Simulation summary

Hf0.5Zr0.5O2 in the polar orthorhombic Pca2_1 structure with Al replacing 6.25% of the cations and O vacancies on 1.56% (compensating) and 1.56% (uncompensated) of the O sites, zero stress, single Hf15Zr15Al2O62 SQS, homogeneous polarization switching via Pbcm, O ions crossing the cation planes | r²SCAN (remark: not checked against measurements) | switching barrier E_b: 155.8 meV per formula unit | end-point energy difference of the switching path (final minus initial) at fixed dopant arrangement: 30.2 meV per formula unit | c-axis spontaneous polarization, half the polarization change on switching: 73.2 μC/cm2
germanium-doped Hf0.5Zr0.5O2 in the polar Pca2_1 phase, Ge on 3.12% of cation sites, zero stress, one Zr16Hf15GeO64 SQS supercell, coherent switching path through the t-phase | PBEsol (remark: not checked against measurements) | switching barrier E_b: 37.7 meV per formula unit | end-point energy difference of the switching path (final minus initial) at fixed dopant arrangement: -0.3 meV per formula unit | c-axis spontaneous polarization, half the polarization change on switching: 50.5 μC/cm2